First-principles data

According to r2SCAN with HSE06's shift, amorphous Si–Al–Mg–O (18.4 at.% Si, 12.8 at.% Al, 6.4 at.% Mg and 62.4 at.% O) (remark: a learned potential made the glass) has a calculated optical band gap (Tauc) of 6.19 eV and a RI at 633 nm of 1.569.

At the r2SCAN with HSE06's shift level, amorphous Hf–Si–O–N (19.2 at.% Hf, 19.2 at.% Si, 30.8 at.% O and 30.8 at.% N) (remark: a learned potential made the glass) shows a calculated optical band gap (Tauc) of 3.75 eV and a RI at 633 nm of 2.153.

According to r2SCAN with HSE06's shift, amorphous Si–Al–O–N (26.8 at.% Si, 11.5 at.% Al, 43.2 at.% O and 18.5 at.% N) (remark: a learned potential made the glass) has a calculated optical band gap (Tauc) of 5.60 eV and a RI at 633 nm of 1.701.

At the r2SCAN with HSE06's shift level, amorphous GeSbTeSe (atomic ratio Ge:Sb:Te:Se = 15:22:50:13) (remark: a learned potential made the glass; this method failed a lab check: Tauc gap, between like materials) shows a calculated optical band gap (Tauc) of 0.719 eV.

At the r2SCAN with HSE06's shift level, amorphous Hf–La–Ti–O (26.5 at.% Hf, 4.1 at.% La, 3.4 at.% Ti and 66 at.% O) (remark: a learned potential made the glass) shows a calculated optical band gap (Tauc) of 4.20 eV and a RI at 633 nm of 2.124.

At the r2SCAN with HSE06's shift level, amorphous Si–Zr–O–N (35.6 at.% Si, 1.9 at.% Zr, 37.5 at.% O and 25 at.% N) (remark: a learned potential made the glass) shows a calculated optical band gap (Tauc) of 4.31 eV and a RI at 633 nm of 1.716.

According to r2SCAN with HSE06's shift, amorphous Si–B–Mg–O (18.4 at.% Si, 10.3 at.% B, 9.6 at.% Mg and 61.8 at.% O) (remark: a learned potential made the glass) has a calculated optical band gap (Tauc) of 6.69 eV and a RI at 633 nm of 1.506.

According to r2SCAN with HSE06's shift, amorphous Si–B–O–N (32.9 at.% Si, 6.7 at.% B, 29 at.% O and 31.4 at.% N) (remark: a learned potential made the glass) has a calculated optical band gap (Tauc) of 5.00 eV and a RI at 633 nm of 1.774.

At the r2SCAN with HSE06's shift level, amorphous Si–B–Zn–O (22.9 at.% Si, 9.1 at.% B, 4.4 at.% Zn and 63.7 at.% O) (remark: a learned potential made the glass) shows a calculated optical band gap (Tauc) of 5.92 eV and a RI at 633 nm of 1.499.

At the r2SCAN with HSE06's shift level, amorphous Ti–Pb–O (20.3 at.% Ti, 19.5 at.% Pb and 60.2 at.% O) (remark: a learned potential made the glass) shows a calculated optical band gap (Tauc) of 3.51 eV and a RI at 633 nm of 2.399.

According to r2SCAN with HSE06's shift, amorphous InSiAsSe (atomic ratio In:Si:As:Se = 9:36:6:49) (remark: a learned potential made the glass; this method failed a lab check: Tauc gap, between like materials) has a calculated optical band gap (Tauc) of 1.61 eV.

According to r2SCAN with HSE06's shift, amorphous La–Ti–O (18.2 at.% La, 18.2 at.% Ti and 63.6 at.% O) (remark: a learned potential made the glass) has a calculated optical band gap (Tauc) of 4.60 eV and a RI at 633 nm of 2.149.

At the r2SCAN with HSE06's shift level, amorphous GeSb5Te4 (remark: a learned potential made the glass; this method failed a lab check: Tauc gap, between like materials) shows a calculated optical band gap (Tauc) of 0.357 eV.

According to r2SCAN with HSE06's shift, amorphous Zr–Ti–Ba–O (17.1 at.% Zr, 14.7 at.% Ti, 2.4 at.% Ba and 65.9 at.% O) (remark: a learned potential made the glass) has a calculated optical band gap (Tauc) of 4.32 eV and a RI at 633 nm of 2.240.

According to r2SCAN with HSE06's shift, amorphous B–Si–O–N (19 at.% B, 19 at.% Si, 52.7 at.% O and 9.3 at.% N) (remark: a learned potential made the glass) has a calculated optical band gap (Tauc) of 5.91 eV and a RI at 633 nm of 1.563.

At the r2SCAN with HSE06's shift level, amorphous Zr–Ti–Bi–O (17.1 at.% Zr, 12 at.% Ti, 5.1 at.% Bi and 65.8 at.% O) (remark: a learned potential made the glass) shows a calculated optical band gap (Tauc) of 4.13 eV and a RI at 633 nm of 2.279.